Calculated properties

Within r2SCAN meta-GGA, the In 3d core level of Mg2In2Se5 [P-3m1] (reference: indium, in space group 139) is found to have an E_B referred to the valence-band maximum (VBM) of 444.47 eV, a core-level shift (CLS) of 0.57 eV, an initial-state component of the XPS chemical shift of -0.32 eV and a screening contribution to the core-level shift of 0.89 eV.
Within r2SCAN meta-GGA, the Y 3d core level of LaY7O12 [C2/c] (reference: yttrium, in space group 194) is found to have an E_B referred to the valence-band maximum (VBM) of 154.64 eV, a core-level shift (CLS) of -1.16 eV, an initial-state component of the XPS chemical shift of -3.59 eV and a screening contribution to the core-level shift of 2.43 eV.